First-principles data

According to r²SCAN+rVV10, Sr-substituted m-phase HfO₂ (P21/c) with a Sr cation fraction of 6.25% and a compensating O-vacancy fraction of 3.12% (clamped to the polar phase's (111) plane at +2% biaxial strain, in its own lowest orientation, one quasi-random Hf30Sr2O62 cell) (remark: not checked against measurements) has a direction-averaged clamped-strain static permittivity of 18.9, a static permittivity normal to the film at fixed strain, with its long axis at about 55° to the film's normal, its twofold axis at about 55° to the film's normal and the normal within its obtuse angle of 21.2, a mean optical dielectric constant of 4.58, a smallest principal component of the clamped static dielectric tensor of 15.7, an intermediate principal low-frequency dielectric constant at constant strain, ionic plus electronic of 19.5 and a maximum principal value of the clamped static dielectric tensor (constant strain) of 21.6.
According to DFT (PBEsol), rock-salt MgO ((001) film at +2% biaxial strain, space group I4/mmm, pseudocubic axes a ≤ b, single domain at 0 K and fixed strain) (remark: not checked against measurements; r2SCAN+rVV10 misses the rise in permittivity seen in real (Be,Mg)O films) has an average total (electronic + ionic) dielectric constant of 11.5, a static εr perpendicular to the film surface of 8.55, a total (electronic + ionic) dielectric constant along a of 13.0, a static relative permittivity along the b axis of 13.0 and a static k value in the c direction of 8.55.
At the DFT (PBEsol) level, perovskite SrTiO3 with 1 Mg for Ti and 2 Ta for Ti in 8 formula units (lowest arrangement found, stress-free, space group P1, pseudocubic axes a ≤ b ≤ c, single domain at 0 K and fixed strain) (remark: the same calculation in r2SCAN+rVV10 missed its lab check; the cell is polar, so this may be a frozen ferroelectric's response; its symmetry isn't settled; omits the quantum motion that keeps real SrTiO3 non-polar) shows an average total (electronic + ionic) dielectric constant of 197, a total (electronic + ionic) dielectric constant along a of 270, a static relative permittivity along the b axis of 259 and a static k value in the c direction of 60.4.
At the DFT-LDA level, the P21/c monoclinic phase of HfO₂ with Al dopants on 6.25% of cation sites and Nb co-dopants on 6.25% (clamped to the polar phase's (001) plane at +2% biaxial strain, in its own lowest orientation, one quasi-random Hf28Al2Nb2O64 cell) (remark: not checked against measurements) shows a direction-averaged clamped-strain static permittivity of 18.3, a static permittivity normal to the film at fixed strain, with its long axis in the film's plane and its twofold axis in the film's plane of 20.8, a mean optical dielectric constant of 5.03, a smallest principal component of the clamped static dielectric tensor of 15.3, an intermediate principal low-frequency dielectric constant at constant strain, ionic plus electronic of 18.7 and a maximum principal value of the clamped static dielectric tensor (constant strain) of 20.9.
At the DFT (PBEsol) level, the P21/c monoclinic phase of ZrO₂ with Ba dopants on 3.12% of cation sites and Ta co-dopants on 6.25% (stress-free, one quasi-random Zr29Ta2BaO64 cell) shows a direction-averaged clamped-strain static permittivity of 21.9, a smallest principal component of the clamped static dielectric tensor of 17.6, an intermediate principal low-frequency dielectric constant at constant strain, ionic plus electronic of 23.2 and a maximum principal value of the clamped static dielectric tensor (constant strain) of 25.1.
According to DFT-LDA, polar orthorhombic (Pca21) ZrO2 with Ti on 6.25% of the cation sites ((111) film at 0% biaxial strain, one quasi-random Zr30Ti2O64 cell) (remark: not checked against measurements) has a direction-averaged clamped-strain static permittivity of 26.4, a static dielectric constant perpendicular to the film plane at constant strain of 26.3, a mean optical dielectric constant of 5.64, a long-axis (a) static dielectric constant, strain-clamped of 22.7, a static dielectric constant along b at fixed strain of 29.1 and a static relative permittivity εr along the polar c-axis at constant strain of 27.4.
At the HSE06 hybrid DFT level, Eu-substituted m-phase HfO₂ (P21/c) with a Eu cation fraction of 12.5% and a compensating O-vacancy fraction of 3.12% (stress-free, one quasi-random Hf28Eu4O62 cell) shows a direction-averaged clamped-strain static permittivity of 17.2, a smallest principal component of the clamped static dielectric tensor of 15.1, an intermediate principal low-frequency dielectric constant at constant strain, ionic plus electronic of 17.6 and a maximum principal value of the clamped static dielectric tensor (constant strain) of 19.1.
At the DFT-LDA level, t-Hf₀.₅Zr₀.₅O₂:Mg (P42/nmc) with 3.12% Mg on the cation sublattice and 1.56% charge-compensating V_O on the O sublattice (clamped to the polar phase's (111) plane at -2% biaxial strain, in its own lowest orientation, one quasi-random Zr16Hf15MgO63 cell) (remark: the same calculation in r2SCAN+rVV10 missed its lab check; the tetragonal cell is distorted, and is tetragonal only on average) shows a direction-averaged clamped-strain static permittivity of 32.6, a static relative permittivity perpendicular to the film plane, strain held fixed, 4-fold axis inclined about 55° to the normal of 37.2, a smallest principal component of the clamped static dielectric tensor of 19.4, an intermediate principal low-frequency dielectric constant at constant strain, ionic plus electronic of 34.7 and a maximum principal value of the clamped static dielectric tensor (constant strain) of 43.8.
According to r2SCAN meta-GGA, Zr-doped polar orthorhombic (Pca2_1) HfO₂ with Zr on 25% of cation sites, the dopants filling adjacent cation planes normal to the polar phase's c axis in turn (stress-free, Hf24Zr8O64 cell) has a direction-averaged clamped-strain static permittivity of 22.6, a long-axis (a) static dielectric constant, strain-clamped of 19.9, a static dielectric constant along b at fixed strain of 24.8 and a static relative permittivity εr along the polar c-axis at constant strain of 23.1.
At the r²SCAN+rVV10 level, La-substituted m-phase Hf₀.₅Zr₀.₅O₂ (P21/c) with a La cation fraction of 6.25% and a compensating O-vacancy fraction of 1.56% (clamped to the polar phase's (111) plane at 0% biaxial strain, in its own lowest orientation, one quasi-random Hf15Zr15La2O63 cell) (remark: not checked against measurements; the monoclinic phase is strongly distorted) shows a direction-averaged clamped-strain static permittivity of 20.9, a static permittivity normal to the film at fixed strain, with its long axis at about 55° to the film's normal, its twofold axis at about 55° to the film's normal and the normal within its obtuse angle of 22.6, a mean optical dielectric constant of 4.90, a smallest principal component of the clamped static dielectric tensor of 18.7, an intermediate principal low-frequency dielectric constant at constant strain, ionic plus electronic of 20.5 and a maximum principal value of the clamped static dielectric tensor (constant strain) of 23.5.
At the r²SCAN+rVV10 with PBEsol's Born charges and ε∞ level, Be-doped rock-salt MgO (1 Be replacing Mg in 16 formula units) ((111) film at +1% biaxial strain, space group Cm, pseudocubic axes a ≤ b ≤ c, single domain at 0 K and fixed strain) (remark: this method missed its lab check; r2SCAN+rVV10 misses the rise in permittivity seen in real (Be,Mg)O films) shows an average total (electronic + ionic) dielectric constant of 10.1, a static εr perpendicular to the film surface of 9.95, a total (electronic + ionic) dielectric constant along a of 10.0, a static relative permittivity along the b axis of 10.1 and a static k value in the c direction of 10.1.
At the r²SCAN+rVV10 level, aluminum- and yttrium-doped Pca2_1 ZrO₂ with the two dopants on 6.25% and 6.25% of the cation sites respectively and 3.12% of the O sites vacant for charge compensation (stress-free, one quasi-random Zr28Al2Y2O62 cell) (remark: a more distorted form of the stress-free polar phase is lower) shows a direction-averaged clamped-strain static permittivity of 25.1, a long-axis (a) static dielectric constant, strain-clamped of 19.9, a static dielectric constant along b at fixed strain of 26.9 and a static relative permittivity εr along the polar c-axis at constant strain of 28.6.